DFT results

## a vacancy of Se beside a vacancy of Se in the same plane in free-standing monolayer 2H-WSe2
rev-vdW-DF2 results
remark: not checked against measurements
binding energy (positive if they attract) (between neutral defects): 0.04 eV